Simulation summary

Calculations on Ba3RhCu in P21/m with DFT (r2SCAN) yield a ħω_p (intraband, unscreened) of 1.73 eV, a smallest principal value of unscreened ħω_p of 1.36 eV, a lowest-energy plasmon of 7.33 eV, an absorptance averaged over the solar spectrum in the opaque limit of 50 %, a visible light transmittance of a 10 nm film of 31 % and a spectral extent of optical hyperbolicity of 0.00 eV. Calculations on CuAu6Al3 in P21/m with DFT (r2SCAN) yield a DOS(EF) of 0.26 per eV per atom. With r²SCAN+U+rVV10, we obtain for K2CoI4 in P21/m a density-of-states mass of conduction electrons of 13 m0, a conduction band effective density of states Nc at 300 K of 1.1e+21 cm⁻³, a gap to the next-higher conduction band in the same spin channel of 0.00 eV, a mh* of 2.6 m0, a hole DOS mass mdh of 3.3 m0 and a Nv at 300 K of 1.5e+20 cm⁻³. Calculations on Mg2Au4Sn in C2/m with DFT (r2SCAN) yield a ⟨V_Bader⟩(Mg) of 5.8 Å³, a ⟨V_Bader⟩(Au) of 24.5 Å³ and a ⟨V_Bader⟩(Sn) of 19.8 Å³.